interstitial H near the interface of SiO2 on Si0.75Ge0.25(001) strained to Si, 1.9 Å into the amorphous SiO2 from interface 2, bonded to 1 O at charge +1, bonded to 1 Si at charge -1 by hybrid DFT (HSE06) (remark: one site in one model; a metastable level; a lower state of another sort isn't counted; the H stays a proton, with its electrons on the stack's own atoms; this method missed its lab check) → energy of the +1/0 transition level relative to the valence-band edge of Si0.75Ge0.25 0.74 eV, trap level (+1/0) below E_C of Si0.75Ge0.25 0.17 eV, (+1/0) charge transition level above the VBM of amorphous SiO2 5.02 eV, energy from the +1/0 transition level up to the amorphous SiO2 CBM 2.45 eV
interstitial H near the interface of HfO2/SiO2 on Si0.75Ge0.25(001) strained to Si, 0.4 Å into the Si0.75Ge0.25 from interface 4, the lower (001) face of Si0.75Ge0.25 against SiO2, bonded to 2 Si at charge +1, bonded to 1 Si at charge -1 by TASK (remark: one site in one model; the same calculation in HSE06 missed its lab check) → energy of the +1/-1 transition level relative to the valence-band edge of Si0.75Ge0.25 0.23 eV
V_Ge near the interface of a pseudomorphic Si0.75Ge0.25 epilayer on Si(001), in the Si0.75Ge0.25, 4.9 Å away from interface 1, site bonded to 1 germanium and 3 silicon atoms by DFT (r2SCAN) (remark: one site in one model; one charge is only metastable; the same calculation in HSE06 missed its lab check) → energy of the +2/+1 transition level relative to the valence-band edge of Si0.75Ge0.25 -0.28 eV, energy of the +1/0 transition level relative to the valence-band edge of Si0.75Ge0.25 -0.22 eV